Simulation summary

[r2SCAN0] Rh2TiSn (space group I4/mmm): average volume per atom = 15.2 Å^3/atom